PdTl2Br5Cl (I4mm) by HSE06 -> theoretical density 5.668 g cm⁻³, avg. NN distance r_NN 2.693 Å, unit-cell parameter a 7.349 Å, lattice parameter c 10.31 Å, average nearest-neighbor distance for chlorine atoms 2.328 Å, average nearest-neighbor distance for bromine atoms 2.461 Å
NbPt2Se2STe3 (Cm) by r2SCAN+rVV10 -> theoretical density 7.884 g cm⁻³, avg. NN distance r_NN 2.544 Å, unit-cell parameter a 18.96 Å, length of lattice vector b 3.731 Å, lattice parameter c 6.289 Å, cell angle beta (conventional cell) 90.91 degrees